a free-standing (0001) film of 6 cation layers cut from wurtzite (P63mc) GaN (2×2 cell, with 2 × (F⁻ added on the positive face and H⁺ added on the negative face) per 35 Å² cell) was studied in r2SCAN+rVV10 (remark: not checked against measurements; includes the effect of the field from its faces' net charge), where its surface excess stress per side of the slab, parallel to the 6.37 Å cell axis (negative if compressive) equals -2.32 N/m, its surface excess stress per side of the slab, at right angles to the 6.37 Å cell axis (negative if compressive) equals -1.88 N/m and its magnitude of the excess shear stress per face along the 6.37 Å cell edge equals 0.33 N/m.